DFT results

monoclinic Sr3Si2As4 (space group No. 15) by r2SCAN for the defects, against the other code's G0W0 band edges => p-type limit of EF − EV(G0W0) 0.26 eV, n-type Fermi-level limit below the G₀W₀ conduction band edge -0.69 eV
orthorhombic perovskite CaZrO3 by r2SCAN for the defects, against the other code's G0W0 band edges => p-type limit of EF − EV(G0W0) 2.18 eV, n-type Fermi-level limit below the G₀W₀ conduction band edge 0.43 eV